Computed values

Crystal	Space group	Case	Theory	Nearest F–Co separation [Å]	d(F–nearest ideal Co site) [Å]
Co	Fm-3m	interstitial F, ferromagnetic, most stable site, F next to 4 Co	RPBE	1.92	1.54